Simulation summary

ωB97X-D3(BJ) predicts that gaseous ScCl2(NEtMe)⁺ (doublet, rearranged, cation of: dichloro(ethylmethylamido)scandium) has a charge on the Sc atom from Hirshfeld population analysis (HPA) of 0.69 e, a Hirshfeld partial charge on each chlorine atom of -0.17 e, a Hirshfeld ρ<sub>s</sub>(Sc) of 0.03 and an unpaired spin population on each chlorine from Hirshfeld analysis of 0.01.
ωB97X-D3(BJ) gives gaseous ScOF⁺ (doublet, cation of: fluorooxoscandium) a charge on the Sc atom from Hirshfeld population analysis (HPA) of 1.39 e, a charge on the O atom from Hirshfeld population analysis (HPA) of -0.17 e, a charge on the F atom from Hirshfeld population analysis (HPA) of -0.22 e, a Hirshfeld ρ<sub>s</sub>(Sc) of 0.04, a Hirshfeld ρ<sub>s</sub>(O) of 0.95 and a Hirshfeld ρ<sub>s</sub>(F) of 0.02.
ωB97X-D3(BJ) predicts that gaseous ScCl3(NH3) (name: amminetrichloroscandium) has a charge on the Sc atom from Hirshfeld population analysis (HPA) of 0.51 e, a Hirshfeld partial charge on each chlorine atom of -0.27 e and a Hirshfeld charge on the NH3 ligand of 0.31 e.